[DFT-r2SCAN] ScPt5P (space group P4/mmm), neutral Sc-on-Pt antisite (11-fold site), pure-element reservoirs, 28-atom supercell: formation enthalpy = -0.51 eV
[DFT-r2SCAN] GaAl2N2As (space group P3m1), Hg-on-Al substitution (site 3 of 4), on 1 of 16 sublattice sites (remark: doubtful): energy of substitution = 3.46 eV